B3LYP-D4/C-PCM with 12 explicit outer waters gives [Zn(C$_2$O$_4$)(H$_2$O)$_4$](aq) (octahedral, singlet, ligand bound by 2 carboxyl O; ligand, in any protonation state: oxalate) an avg. d(Zn–O_carboxyl) of 2.110 angstrom, an average Zn–O$_w$ bond distance of 2.141 angstrom, a number of H-bonds donated by the solute to the outer waters of 7 and a number of hydrogen bonds donated to the solute by outer-shell water molecules of 6.